* β-Si3N4(0001) with 6.0 NH2 and 6.0 NH per nm², N atom (in C9H24N3Zr; bonded to 2 C and Zr; one of 3 alike) of the adsorbed product of the step N-H* + Zr(NEtMe)4 → N-Zr(NEtMe)3* + HNEtMe, coverage 0.67 per nm²: r²SCAN ΔSCF on r²SCAN+rVV10 geometries (remark: its lab check passed, but had no case like this; the product may have lower forms) N 1s core ionization energy (relative to the vacuum level of the surface with no adsorbate, calibrated using one experimental peak) 401.19 eV, N 1s binding energy shift relative to the substrate peak 0.77 eV, N 1s initial-state shift vs. the substrate line 0.61 eV, final-state term of ΔE$_B$(N 1s) relative to the substrate peak 0.16 eV
* clean AlN(10-10) surface, N atom (in C10H24N3W; bonded to C and W, and to Al of the surface) of reacted W(NtBu)2(NMe2)2 (split into C10H24N3W (on Al and N) and C2H6N (on Al)), surface coverage 0.59 nm⁻²: r²SCAN ΔSCF on r²SCAN+rVV10 geometries (remark: its lab check passed, but had no case like this; other products may be lower) N 1s core ionization energy (relative to the vacuum level of the surface with no adsorbate, calibrated using one experimental peak) 402.53 eV, N 1s binding energy shift relative to the substrate peak 1.43 eV, N 1s initial-state shift vs. the substrate line 1.86 eV, final-state term of ΔE$_B$(N 1s) relative to the substrate peak -0.43 eV
* OH-terminated α-cristobalite SiO$_2$(101) bearing 4.9 single Si–OH groups per square nanometer, N atom (in C2CoNO3; bonded to O and Co) of the adsorbed product of the step Co(CO)3(NO) → Co(CO)2(NO)* + CO, surface coverage 0.61 nm⁻²: PBEsol ΔSCF on r²SCAN+rVV10 geometries (remark: its lab check passed, but had no case like this; the product may have lower forms) N 1s core ionization energy (relative to the vacuum level of the surface with no adsorbate, calibrated using one experimental peak) 407.22 eV
* hydroxylated monoclinic HfO2(-111), with 2.3 terminal OH and 2.3 bridging OH per nm², N atom (in C12H29N3Ta; bonded to C and Ta, and to Hf of the surface) of the adsorbed product of the step O-H* + Ta(NtBu)(NEt2)3 → O-Ta(NtBu)(NEt2)2* + HNEt2, coverage 0.76 per nm²: r²SCAN ΔSCF on r²SCAN+rVV10 geometries (remark: its lab check passed, but had no case like this; the product may have lower forms) N 1s core ionization energy (relative to the vacuum level of the surface with no adsorbate, calibrated using one experimental peak) 401.45 eV
* distorted, bare (100) slab of cubic TaN, surface N atom (bonded to 4 Ta, and to Zr of the adsorbate; 0.3 Å above the adsorbate-free surface's top heavy atom) beside intact adsorbed ZrCp(NMe2)3, surface coverage 0.65 nm⁻²: r²SCAN ΔSCF on r²SCAN+rVV10 geometries (remark: its lab check passed, but had no case like this; the thin slab distorts; the surface is metastable, as it has a lower form; the slab is probably too thin, so it may be 0.4 eV off) binding energy of the N 1s photoemission line (zero at the Fermi level, calibrated using one measured line) 397.76 eV, N 1s binding energy shift relative to the substrate peak -0.66 eV, N 1s initial-state shift vs. the substrate line -0.73 eV, final-state term of ΔE$_B$(N 1s) relative to the substrate peak 0.07 eV
* pristine Ti(0001), N atom (in H3N2; bonded to H and N, and to 3 Ti of the surface) of the adsorbed product of the step N2H4 → NHNH2* + H* (N2H4 dissociates at a bond to H), surface coverage 0.84 nm⁻²: r²SCAN ΔSCF on r²SCAN+rVV10 geometries (remark: its lab check passed, but had no case like this; the product may have lower forms) binding energy of the N 1s photoemission line (zero at the Fermi level, calibrated using one measured line) 399.21 eV
* (OH + H)/Ge(100)-(2×1) (one pair per dimer, all OH on one side of the row), N atom (in C4H13N2Si; bonded to 2 C and Si) of the adsorbed product of the step O-H* + SiH(NMe2)3 → O-SiH(NMe2)2* + HNMe2, surface coverage 0.78 nm⁻²: HSE06 ΔSCF on r²SCAN+rVV10 geometries (remark: its lab check passed, but had no case like this; the product may have lower forms) N 1s core ionization energy (relative to the vacuum level of the surface with no adsorbate, calibrated using one experimental peak) 403.01 eV
* HfO$_2$/Si(001), added N atom (bonded to 2 H at 1.01 to 1.02 Å and 1 Si at 1.73 Å; 0.7 Å into the amorphous HfO2 from the interface) at a Si dangling bond (backed by two Si and one O) with added NH2 (charge 0; 0.4 Å into the amorphous HfO2 from the interface) in a stack: PBEsol ΔSCF on HSE06 geometries (remark: atoms' shifts narrowly missed their lab check; one small model of the interface) N 1s peak position in binding energy (zero at the Si VBM, one-point experimental calibration) 398.07 eV